formula; case; theory; chlorine-zirconium distance in the transition-state geometry, for the bond that forms [Å]; gallium-fluorine distance in the transition-state geometry, for the bond that forms [Å]; r(Ga-Cl) at the TS, bond broken [Å]; r(F-Zr) at the TS, bond broken [Å]; lower bound on the imaginary frequency of the transition state [cm-1]
β-phase ZrF4(-111); ligand transfer F* + GaCl3 → Cl* + GaFCl2, which hands Cl to a top Zr atom (originally bonded to 6 F), in-plane supercell area: 1.80 nm2; r²SCAN+rVV10; 2.44; 1.87; 2.93; 2.15; 61